Simulation summary

the WSi2(001)/Pca2_1-Hf0.5Zr0.5O2(001)/WSi2(001) junction in short circuit with Si termination of both electrodes (8 cation planes thick, ordered alloy, tetragonal WSi2 strained to fit the film, abrupt single-domain model, polarization counted from cubic fluorite) was studied in LDA on r2SCAN+rVV10 geometries (remark: the same calculation in r2SCAN+rVV10 missed its lab check; includes any change in the interface's bonding), where its change in the electron barrier on polarization switching (pointing away from the electrode minus toward it) equals -0.54 eV.
B-doped Si3Ge (P-4m2, 3.12% of Ge sites substituted, 3.8×10²⁰ cm⁻³) (ordered alloy, periodically repeated neutral dopants, lattice constants fixed at the undoped r2SCAN values, no SOC) was studied in HSE06 on r2SCAN geometries (remark: not checked against measurements), where its Fermi level below the valence band edge equals 0.183 eV and its Fermi level below the conduction band edge equals 1.073 eV.
Within RPBE//rev-vdW-DF2, the surface reaction COH_ads → OH_ads + C_ads on Si-terminated MoSi2(112) in the tetragonal phase (remark: not checked against measurements; the surface itself rearranges) is found to have a reaction energy (each species adsorbed separately) of -0.94 eV.
Within r2SCAN + T-matrix and Boltzmann transport, Mn on C's site in C [Fd-3m] (charge +1, 2 unpaired electrons, no free-carrier scattering, 1e20 defects/cm³) (remark: this method missed its lab check on dopants that give free carriers; leaves out scattering by the defect's spin or reorientation) is found to have a lattice thermal conductivity at 300 K (free paths limited by boundaries to 20 nm) of 62.5 W/(m K), a lattice thermal conductivity at 300 K (free paths limited by boundaries to 100 nm) of 167 W/(m K) and a lattice thermal conductivity at 300 K (free paths limited by boundaries to 1000 nm) of 318 W/(m K).
The reaction O-[C4H12NSi]* + Zr(NMe2)4 → O-Zr(NMe2)3* + [C4H12NSi]NMe2* (Zr(NMe2)4 = tetrakis(dimethylamido)zirconium) at a full inhibitor layer of bis(dimethylamino)dimethylsilane (bound by SiMe2(NMe2)2 + H* → SiC4H12N* + C2H7N; 2.3 per nm²) on hydroxylated monoclinic ZrO2(-111) with 4.5 bridging OH nm⁻² (A = 1.33 nm², P = 10 Pa) was studied in transition-state theory on HSE06-D3(BJ)//r2SCAN+rVV10 (remark: not checked against measurements; from a constrained structure, not a true saddle; the final products' energy is unknown; the reference layer relaxed to a lower form; with estimated vibrations), where its log10 of the net rate per site in s⁻¹, ignoring competing reactions (150 °C) equals -49.2, its log10 of the net rate per site in s⁻¹, ignoring competing reactions (250 °C) equals -41.4 and its log10 of the net rate per site in s⁻¹, ignoring competing reactions (350 °C) equals -36.1.
Within optB88-vdW//r2SCAN+rVV10, the reaction SiH3(nBu) → SiH2(nBu)* + H* (SiH3(nBu) = butylsilane) on bare (110) face of tungsten (supercell area of 1.13 nm²) (remark: not checked against measurements) is found to have a reaction energy (from the separated reactants to the adsorbed products, with the surface annealed) of -3.07 eV.
Within r2SCAN-D4//ωB97X-D3(BJ), the gas-phase dissociation RuI2(CO) → RuI2 + CO (remark: not checked against measurements) is found to have a bond dissociation energy at 0 K of 1.97 eV.
AlMe2Cl adsorbed on α-quartz SiO2(10-10) with 7.6 vicinal silanols per nm² (coverage 0.76 per nm², intact) was studied in RPA+rSE@PBEsol//r2SCAN+rVV10 (remark: not checked against measurements; counts from the monomer, though the vapour can be largely dimers), where its adsorption energy (negative if bound) equals -1.30 eV.